Calculated properties

[DFT-PBEsol] Cu(100)-supported Ir2 cluster, adsorbed without reacting with the surface (remark: the same calculation in r2SCAN+rVV10 missed its lab check): energy of the heaped or upright form less the flat-lying form = 2.61 eV
[DFT (r2SCAN)] wurtzite AlN:Zn (6.25% of cation sites) with compensating N vacancies (2.08% of N sites), stress-free, Al45Zn3N47 SQS supercell, one configuration, monodomain (remark: not checked against measurements): e33 = 1.51 C/m2, e31 = -0.54 C/m2, e15 = -0.30 C/m2, piezoelectric modulus e31,f of a laterally clamped film = -0.98 C/m2
[PBEsol ΔSCF on r²SCAN+rVV10 geometries] adsorbate-free Si(100) with buckled Si-Si dimers in a p(2×2) arrangement, C atom (bonded to 3 C) of intact adsorbed Pt(MeCp)Me3, adsorption density 0.85 nm⁻² (remark: not checked against measurements; partly dissociated, with a bond stretched by over 18%; at best metastable, as a reacted form is lower; less sure, as electrons probably drifted into a level that the hole pulls down): core-level C 1s binding-energy shift (relative to C bonded to 3 C and Pt in gaseous Pt(MeCp)Me3) = -1.13 eV
[HSE06 on r²SCAN+rVV10 geometries] polar orthorhombic (Pca21) HfO2 with Al on 6.25% of the cation sites and compensating vacancies on 1.56% of the O sites, (001) film at -1% biaxial strain, one quasi-random Hf30Al2O63 cell, lowest unconstrained path found for polarization reversal in 32 formula units: calculated energy gap (at the transition state) = 5.47 eV
[r²SCAN+rVV10] a free-standing (001) film of 6 cation layers cut from polar orthorhombic (Pca21) Hf0.5Zr0.5O2, polar axis c, Hf and Zr in alternate planes, bare, faces named by its polarization as cut (remark: not checked against measurements; the film left that phase as it relaxed, and what it became depends on the search): effective co-ordination number of cation layer 1, counting inwards from the face with positive bound polarisation charge = 4.8, effective co-ordination number of cation layer 2, counting inwards from the face with positive bound polarisation charge = 5.9, effective co-ordination number of cation layer 3, counting inwards from the face with positive bound polarisation charge = 6.3, effective co-ordination number of cation layer 4, counting inwards from the face with positive bound polarisation charge = 6.4, effective co-ordination number of cation layer 5, counting inwards from the face with positive bound polarisation charge = 6.2, effective co-ordination number of cation layer 6, counting inwards from the face with positive bound polarisation charge = 4.8
[DFT (LDA)] Na and B co-doped wurtzite ZnO (4.17% and 4.17% of cation sites, respectively), fully relaxed, single Zn44Na2B2O48 SQS (remark: not checked against measurements): a lattice parameter = 3.165 Å, c-axis length = 5.125 Å
[HSE06+rVV10 on r²SCAN+rVV10 geometries] one titanium atom on an unsupported 1H-MoS2 monolayer with two neighbouring sulfur vacancies on the upper side, adsorbed from above, 79-atom sheet supercell: top filled electronic level, measured from the vacuum level on the side where the atom sits = -5.98 eV, lowest unoccupied eigenvalue aligned to the electrostatic vacuum potential on the atom's side = -4.52 eV
[harmonic transition-state theory on rev-vdW-DF2] loss of one H atom from adsorbed SiH2CH3 to the surface, forming SiHCH3* and H*, on Si-terminated NiSi2(111) (remark: this method missed its lab check on barriers): log10 of the rate constant of the forward reaction in s⁻¹ at 200 °C = 4.4, log10 of the rate constant of the forward reaction in s⁻¹ at 300 °C = 5.8, log10 of the rate constant of the forward reaction in s⁻¹ at 400 °C = 6.7, log10 of the reverse rate coefficient in s⁻¹ per surface site at 300 °C, for unit coverages of the reacting species = 6.6
[hybrid DFT (HSE06)] 4H-SiC [P6_3mc], nearest-neighbor V_C–V_Si pair, hexagonal C site plus cubic (k) Si site, M(q = -2) = 0 μ_B, M(q = -3) = 1 μ_B (remark: such values missed their lab check): Franck–Condon energy EFC in final charge state -2, from the ground-state geometry of initial charge state -3 = 0.48 eV, electron–phonon coupling strength (Huang–Rhys factor) in charge state -2, from the geometry of charge state -3 = 12, ħΩ (charge -2, -2/-3 configuration coordinate) = 36 meV, Franck–Condon energy EFC in final charge state -3, from the ground-state geometry of initial charge state -2 = 0.48 eV, electron–phonon coupling strength (Huang–Rhys factor) in charge state -3, from the geometry of charge state -2 = 11, ħΩ (charge -3, -2/-3 configuration coordinate) = 38 meV
[DD-PBE0 on HSE06 geometries] beta-Si3N4 [P6_3/m], point defect C_N, charge 0, spin 1/2, on the N site with 3 Si at a mean 1.73 Å, about C3h symmetry, nucleus: Si with 4 N at 1.73 Å, 4.32 Å from the atom with the most spin, mean of 6 alike: Voronoi spin population of the atom = 0.001 electrons
[RPBE-D3//r²SCAN+rVV10] TiCl4 adsorbed on a free monolayer of WS2, coverage 0.72 per nm², intact (remark: not checked against measurements): energy of adsorption, negative when adsorption is favorable = -0.50 eV
[DFT (r2SCAN)] cubic BAs [F-43m], point defect Ta_B (remark: the spin is unsure): no. of unpaired electrons for defect charge +2 = 0.0, no. of unpaired electrons for defect charge +1 = 1, no. of unpaired electrons for defect charge 0 = 0.0, no. of unpaired electrons for defect charge -1 = 1, no. of unpaired electrons for defect charge -2 = 0.0, Ta local moment for q = +1 (PAW sphere) = 0.29 μB
[DFT-PBEsol] Mo [Im-3m], surface step with line direction [001] on the (110) plane, Mo atom coordinated by 8 atoms within 3.25 Å, non-reconstructed (320) vicinal with single-height steps separating terraces of width 11.1 Å: atomic shift from the bulk-truncated position perpendicular to the vicinal plane (positive toward the vacuum) = -0.20 Å, average bond length change relative to bulk = -3.4 %, occupied d-band center relative to the Fermi level = -2.13 eV
[optB88-vdW//r²SCAN+rVV10] bare W(110), reaction Hf(NMe2)4 → Hf(NMe2)3* + NMe2* (Hf(NMe2)4 = tetrakis(dimethylamido)hafnium) at a full inhibitor layer of 1,3-dimethylimidazol-2-ylidene (bound by IMe → C5H7N2* + ½ H2; 3.4 per nm²), less one molecule per cell,, 1.48 nm² cell (remark: not checked against measurements): energy of the transition state with respect to the separated reactants = 1.01 eV, barrier height measured from the adsorbed state = 2.18 eV, ΔE‡ shift of the TS level by the inhibitor (inhibited − uninhibited, best site on each) = 3.97 eV, reaction energy from the separated reactants to the adsorbed products = 0.64 eV
[ωB97M-V//ωB97X-D3(BJ)] reaction CHClI2⁺(g, rearranged) → CHClI(g) + I⁺(g) (remark: not checked against measurements): reaction energy for dissociation at 0 K = 2.96 eV
[ωB97M-V/SMD//B3LYP-D4] the aqueous oxidation of the Ge-Ge bond of Ge(GeH3)3-GeH3 (a cluster model of germanium) by H2O2, 3 further explicit waters, etchant at 1 mol/L, one-step oxidation (remark: this method missed its lab check; the change with temperature is unreliable; B3LYP-D4 and ωB97M-V disagree, so the saddle may be misplaced; probably too high, as this functional overestimates saddles with a long O-O bond; ωB97M-V's barriers for Ge and SiGe are far above those from measured etch rates): Δ‡G at 80 °C (greatest increase from the reactants or any preceding local minimum) = 190.6 kJ mol⁻¹, base-10 logarithm of the per-bond Eyring rate in s⁻¹ at 80 °C and an etchant concentration of 1 mol L⁻¹ = -15.3
[r²SCAN ΔSCF on r²SCAN+rVV10 geometries] amorphous SiO2 bearing 4.1 OH groups per square nanometer, C atom (in C12H33HfN4; bonded to 2 H, N and C; C-N 1.46 Å, C-C 1.53 Å; one of 3 alike) of reacted Hf(NEtMe)4 (turned into C12H33HfN4 (with H from the slab, on O)), adsorption density 0.69 nm⁻² (remark: not checked against measurements; one small patch, and a learned potential made the glass; the surface is metastable, as it has a lower form; other products may be lower): XPS chemical shift of C 1s vs. C bonded to 2 H, N and C in Hf(NEtMe)4(g) = -0.63 eV, initial-state part of the C 1s shift (relative to C bonded to 2 H, N and C in gaseous Hf(NEtMe)4) = -0.02 eV, final-state (screening) part of the C 1s shift (relative to C bonded to 2 H, N and C in gaseous Hf(NEtMe)4) = -0.61 eV
[r²SCAN+rVV10] polar o-phase (Pca21) ZrO2 (111) film with 5 layers of metal ions and vacuum on both sides, polar axis: c, adsorbed H2O: 2 per face, cell area: 46 Å² (remark: not checked against measurements; it may have no barrier to the lower form; only metastable): interlayer relaxation between cation layers 1 and 2 relative to the bulk (numbered from the positive polar surface) = 2.0 %, interlayer relaxation between cation layers 2 and 3 relative to the bulk (numbered from the positive polar surface) = 0.9 %, interlayer relaxation between cation layers 3 and 4 relative to the bulk (numbered from the positive polar surface) = 0.8 %, interlayer relaxation between cation layers 4 and 5 relative to the bulk (numbered from the positive polar surface) = 0.8 %
[DFT (r2SCAN)] a-InGaZnO4 model prepared by cooling at 270 K/ps, O atom (bonded to 1 In and 2 Ga; 2.88 Å from the defect) at an O vacancy (charge 0; the missing O was bonded to 2 In, 1 Ga and 1 Zn; nearest metals Ga at 1.5 Å, Zn at 2.2 Å, In at 2.3 Å, In at 2.8 Å and Ga at 3.3 Å) (remark: not checked against measurements; a learned potential made the glass; with the core hole its sign may differ): initial-state contribution to the O 1s binding energy shift from the average over O atoms in the defect-free film = 0.28 eV, defect-induced initial-state shift in the O 1s binding energy of the same atom = -0.26 eV
[DFT (r2SCAN)] amorphous oxide of In and Ga in the atomic ratio 1:5, In atom (with a share of the trapped electrons; neighbours O at 2.23, 2.43, 2.44 and 2.44 Å; nearest metal Ga at 3.04 Å; 2.01 Å from the defect) at an O vacancy holding one H (charge -1; as H on metal; the missing O was bonded to 1 In and 2 Ga; nearest metals Ga at 1.9 Å, In at 2.0 Å, Ga at 2.4 Å, Ga at 3.4 Å and Ga at 3.6 Å) (remark: not checked against measurements; a learned potential made the glass; metals trap two of the electrons, and in HSE06 such forms are almost never as stable as charge +1; without the cell's charged background, about 0.2 eV higher per unit of positive charge; with the core hole its sign may differ): initial-state contribution to the In 1s binding energy shift from the average over In atoms in the defect-free film = 0.06 eV, defect-induced initial-state shift in the In 1s binding energy of the same atom = -0.02 eV
[dielectric-dependent range-separated hybrid r²SCAN] P at the Se site of monolayer PdSe2 in the pentagonal phase (free-standing): preferred charge state when the Fermi level lies at the middle of the band gap = 0.00 e, maximum stable charge state = 1 e, stable charge state, min. = -1 e
[r²SCAN-D4//ωB97X-D3(BJ)] dissociative (e,2e) reaction of gas-phase RuO2I leading to neutral RuO2 and the I⁺ ion (remark: not checked against measurements; includes a large, rough spin-orbit shift): thermochemical threshold Eth(0 K) = 13.22 eV
[optB86b-vdW on r²SCAN geometries] Al3Ti [I4/mmm], point defect Li_Al, most favorable crystallographically distinct site (remark: not checked against measurements): E_sol(Li), μ_Li = E_bulk(Li), μ_Al = E_bulk(Al) = 1.12 eV
[PBE0-D3(BJ) on r²SCAN+rVV10 geometries] a-SiCN:H with 21 at.% H (modeled as Si46N32C26H28), reaction Si-C + NH3 → Si-NH2 + H-C of one molecule with one Si-C bond, single typical site: bond length 1.9 Å, Si under attack with 2 N and 2 C neighbors, departing C with 2 H and 2 Si neighbors and angles to the bond of 107°, 110° and 112° (remark: barely checked against measurements; the glass is a bond-switching model; other bonds change too; this glass's gap and easiest reactions may be those of defects; probably about 0.2 eV too low, to judge by coupled cluster on molecules; the highest of 2 saddles; includes the molecule's move from another atom, where it may react more easily; a higher saddle may lie on the way): E_act with respect to the molecule's most favorable state next to the bond = 0.72 eV
[ωB97M-V/C-PCM//B3LYP-D4 with no outer waters and a literature proton hydration energy] aqueous half-reaction [Pd(OH)4(H2O)2] + 2 e⁻ ⇌ [Pd(OH)4]²⁻ + 2 H2O (remark: the same calculation in ωB97M-V/SMD missed its lab check): standard reduction potential vs. SHE = 0.83 V
[RPBE on rescaled rev-vdW-DF2 geometries] Cu_Si defect in the topmost plane of the Si-terminated (021) surface of ZrSi2, axes c < a < b (remark: the same calculation in rev-vdW-DF2 missed its lab check on pure metals; reference state: run without spin, though it may be magnetic): energy of segregation from the corresponding site 5.6 Å deep to this site (negative if favorable) = 0.09 eV
[PBE0-D3(BJ)] the gas-phase reaction Ga(guan)3 → Ga(guan)2 + guan, guan: N,N'-diisopropyl-2-dimethylamidoguanidinato (remark: not checked against measurements): BDE at 298 K = 313.1 kJ mol⁻¹, entropy of reaction, ΔS_rxn (T = 298 K, P = 1 bar) = 259 J/(mol K)
[ωB97M-V//ωB97X-D3(BJ)] gaseous Pd(CO), name: carbonylpalladium (remark: not checked against measurements): first vertical ionization energy = 8.49 eV, adiabatic ionization energy (AIE) = 8.34 eV, electron affinity (vertical) = 0.24 eV, adiabatic electron affinity (EA_a) = 0.26 eV, anion vertical detachment energy = 0.27 eV
[ωB97M-V//ωB97X-D3(BJ)] dissociative electron capture by gaseous SiFBr2I to give SiFBr2⁻ and atomic iodine (remark: not checked against measurements): thermochemical threshold Eth(0 K) = 0.00 eV
[ωB97M-V//ωB97X-D3(BJ)] InH⁻ formation by gas-phase elimination of atomic Cl from InHCl⁻ (remark: not checked against measurements): reaction energy for dissociation at 0 K = 4.65 eV
[DFT (r2SCAN)] amorphous multicomponent oxide with In, Ga and Zn cations in a mole ratio of 5:1:3, O atom (bonded to 2 In and 2 Zn at 1.98 to 2.38 Å), defect-free, melt-quenched sample 1 (remark: such values missed their lab check; a learned potential made the glass): ¹⁷O quadrupolar coupling constant C_Q = 5.40 MHz, asymmetry parameter η of the electric field gradient tensor = 0.10
[DFT-PBEsol] Sr and Sn co-doped wurtzite AlN (8.33% and 8.33% of cation sites, respectively), stress-free, Al40Sr4Sn4N48 SQS supercell, one configuration, monodomain (remark: not checked against measurements): e33 = 1.39 C/m2, e31 = -0.57 C/m2, e15 = -0.43 C/m2, piezoelectric modulus e31,f of a laterally clamped film = -1.07 C/m2